First-principles data

- ScMgPd4Sn2 (R-3m, rhombohedral): r2SCAN ħω_p 5.42 eV, RMS Fermi velocity 6.89 ×10⁵ m/s, ρλ 11.9 ×10⁻¹⁶ Ω m², minimum plasma energy ħω_p 5.27 eV, maximum Drude plasma frequency 5.50 eV, figure of merit ρλ along the optimal transport axis 11.4 ×10⁻¹⁶ Ω m²